1. ordered Mg$_{0.125}$Zn$_{0.875}$Se (F-43m), Mg-site Co, ordered phase of the alloy: DFT (r2SCAN) Q$_{Bader}$(Co), q = +1 0.87 e, Q$_{Bader}$(Co), q = 0 0.84 e, Q$_{Bader}$(Co), q = -1 0.54 e